* AgMn4O8 in I4/m: DFT-r2SCAN mass density 5.67 g cm⁻³, energy above the convex hull of competing phases 15 meV per atom, energy of cohesion 4.80 eV/atom, total density of states (TDOS) at EF 0.32 per eV per atom
* Sc7Co2Te2 in Imm2: DFT-r2SCAN mass density 4.87 g cm⁻³, energy above the convex hull of competing phases 32 meV per atom, energy of cohesion 4.42 eV/atom, total density of states (TDOS) at EF 0.66 per eV per atom
* marcasite ruthenium diphosphide: DFT-r2SCAN mass density 6.19 g cm⁻³, energy above the convex hull of competing phases -76 meV per atom, energy of cohesion 5.05 eV/atom [lab value: density = 6.26 g/cm³ (loellingite, 298 K)]
* NbTe₄ (niobium tetratelluride) in No. 124: DFT-r2SCAN mass density 6.63 g cm⁻³, energy above the convex hull of competing phases 19 meV per atom, energy of cohesion 3.46 eV/atom, total density of states (TDOS) at EF 0.29 per eV per atom
* LiNiIn4 in I4/mcm: r2SCAN+rVV10 mass density 7.40 g cm⁻³, energy above the convex hull of competing phases 42 meV per atom, energy of cohesion 3.05 eV/atom, total density of states (TDOS) at EF 0.34 per eV per atom
* fct CoPt: DFT-r2SCAN mass density 15.79 g cm⁻³, energy above the convex hull of competing phases 3 meV per atom, energy of cohesion 5.34 eV/atom, total density of states (TDOS) at EF 0.70 per eV per atom [lab value: CoPt (phase not stated): density = 15.74 g/cm³ (annealed, partially ordered)]
* zircon-type holmium orthophosphate: DFT-HSE06 mass density 6.09 g cm⁻³, energy above the convex hull of competing phases -175 meV per atom
* In₄K in No. 139: r2SCAN+rVV10 mass density 5.66 g cm⁻³, energy above the convex hull of competing phases -42 meV per atom, energy of cohesion 2.54 eV/atom, total density of states (TDOS) at EF 0.23 per eV per atom
* Ga₁₅IrSe₄₀ in No. 1: r2SCAN+rVV10 mass density 5.10 g cm⁻³, energy above the convex hull of competing phases 55 meV per atom, energy of cohesion 3.31 eV/atom
* Ba₂HfO₆Ti in No. 99: DFT-r2SCAN mass density 7.19 g cm⁻³, energy above the convex hull of competing phases 2 meV per atom, energy of cohesion 6.75 eV/atom
* ErInPt in No. 189: DFT-r2SCAN mass density 12.49 g cm⁻³, energy above the convex hull of competing phases -64 meV per atom, total density of states (TDOS) at EF 0.76 per eV per atom
* PbCuAsO4 in P-1: r2SCAN+rVV10 mass density 6.61 g cm⁻³, energy above the convex hull of competing phases 16 meV per atom, energy of cohesion 4.36 eV/atom